First-principles data

Crystal & Symmetry & Functional & Result \\
\hline
monoclinic (NH₄)₃Al₂(PO₄)₃ & C2/c, monoclinic & r²SCAN & average Bader volume of N 15.5 Å³; average Bader volume of H 2.6 Å³; average Bader volume of Al 3.4 Å³; average Bader volume of P 2.7 Å³; average Bader volume of O 15.7 Å³ \\
orthorhombic Rh₂SiAs & Pmn2₁, orthorhombic & r²SCAN & average Bader volume of Rh 16.1 Å³; average Bader volume of Si 11.4 Å³; average Bader volume of As 15.2 Å³ \\
monoclinic La₃RuI₃ & P2₁/m, monoclinic & r²SCAN+rVV10 & average Bader volume of La 25.0 Å³; average Bader volume of Ru 33.2 Å³; average Bader volume of I 48.4 Å³ \\
UNF & P4/nmm & r²SCAN & average Bader volume of U 17.7 Å³; average Bader volume of N 13.4 Å³; average Bader volume of F 13.0 Å³ \\
cubic CuCo₄AlSe₈ & F-43m, cubic & r²SCAN & average Bader volume of Cu 15.5 Å³; average Bader volume of Co 10.3 Å³; average Bader volume of Al 6.6 Å³; average Bader volume of Se 24.0 Å³ \\
Co5Cu & Amm2 & r²SCAN & average Bader volume of Co 10.8 Å³; average Bader volume of Cu 10.9 Å³ \\
rhombohedral Mg₂P₂Se₆ & R-3, rhombohedral & r²SCAN+rVV10 & average Bader volume of Mg 6.1 Å³; average Bader volume of P 14.8 Å³; average Bader volume of Se 32.8 Å³ \\
orthorhombic SrAu₃Sn₃ & Pmmn, orthorhombic & r²SCAN & average Bader volume of Sr 20.1 Å³; average Bader volume of Au 25.8 Å³; average Bader volume of Sn 23.7 Å³ \\
tetragonal YPdBC & P4/nmm, tetragonal & r²SCAN & average Bader volume of Y 13.9 Å³; average Bader volume of Pd 16.4 Å³; average Bader volume of B 5.8 Å³; average Bader volume of C 18.1 Å³ \\
tetragonal Ti₄CoCu & P4/mmm, tetragonal & r²SCAN & average Bader volume of Ti 13.2 Å³; average Bader volume of Co 17.7 Å³; average Bader volume of Cu 18.2 Å³ \\
trigonal Cs₃SrPb₂F₉ & P-3m1, trigonal & r²SCAN & average Bader volume of Cs 37.7 Å³; average Bader volume of Sr 16.5 Å³; average Bader volume of Pb 20.9 Å³; average Bader volume of F 18.1 Å³ \\
monoclinic Rb₂TeBr₄F₂ & C2/m, monoclinic & r²SCAN+rVV10 & average Bader volume of Rb 28.3 Å³; average Bader volume of Te 17.3 Å³; average Bader volume of Br 37.4 Å³; average Bader volume of F 18.4 Å³ \\
CsCl-type YMg & - & r²SCAN & average Bader volume of Y 23.7 Å³; average Bader volume of Mg 31.8 Å³ \\
hexagonal LaPd₂Ga₃ & P6/mmm, hexagonal & r²SCAN & average Bader volume of La 21.6 Å³; average Bader volume of Pd 18.9 Å³; average Bader volume of Ga 16.9 Å³ \\
orthorhombic La₄As₃O₄ & Amm2, orthorhombic & r²SCAN & average Bader volume of La 20.5 Å³; average Bader volume of As 32.5 Å³; average Bader volume of O 14.1 Å³ \\
BaDy2Te4 & Pnma & r²SCAN+rVV10 & average Bader volume of Ba 28.5 Å³; average Bader volume of Dy 17.9 Å³; average Bader volume of Te 45.4 Å³ \\